When Cs3BaF5 (I4/mcm, no. 140) is calculated with r2SCAN, the density is 4.57 g cm⁻³, the E_hull (compound itself excluded from the hull) is 152 meV atom⁻¹ and the cohesive energy Ec is 4.09 eV atom⁻¹.

When RuGa3 (P42/mnm) is calculated with r2SCAN, the density is 7.34 g cm⁻³, the E_hull (compound itself excluded from the hull) is -69 meV atom⁻¹ and the cohesive energy Ec is 4.10 eV atom⁻¹.